Within r²SCAN+U+rVV10, NaIn2CrCl6 (P21/c) is found to have an electron density of states mass of 2.8 m_e, an effective density of conduction states at 300 K of 1.2e+20 per cm³, a distance to the next conduction band of its spin of 0.07 eV, a hole mass of 2.4 m_e, a hole density of states mass of 6.2 m_e and an effective density of valence states at 300 K of 3.8e+20 per cm³.
barium dodecahydro-closo-dodecaborate (BaB12H12) (P31c, no. 159) was studied in r²SCAN, where its electron density of states mass equals 0.85 m_e, its effective density of conduction states at 300 K equals 2e+19 per cm³, its distance to the next conduction band equals 0.06 eV, its hole mass equals 10 m_e, its hole density of states mass equals 19 m_e and its effective density of valence states at 300 K equals 2.1e+21 per cm³.
lutetium pyrogermanate (Lu2Ge2O7) (P-1, no. 2) was studied in r²SCAN, where its electron density of states mass equals 0.40 m_e, its effective density of conduction states at 300 K equals 6.3e+18 per cm³, its distance to the next conduction band equals 1.31 eV, its hole mass equals 4.3 m_e, its hole density of states mass equals 5.8 m_e and its effective density of valence states at 300 K equals 3.5e+20 per cm³.
FrAm(SO4)2 (P-1) was studied in r²SCAN, where its electron density of states mass equals 18 m_e, its effective density of conduction states at 300 K equals 1.8e+21 per cm³, its distance to the next conduction band of its spin equals 3.39 eV, its distance to the conduction bottom of the other spin equals 2.56 eV, its hole mass equals 9.8 m_e and its hole density of states mass equals 5.7 m_e.